Simulation summary

Mg2V2O7 (magnesium pyrovanadate) (No. 15), Vac_O⁰ (site 1 of 4), supercell of 44 atoms
functional: r²SCAN
computed largest E_g near the Fermi energy: 1.867 eV
computed E_LUMO − E_HOMO: 1.867 eV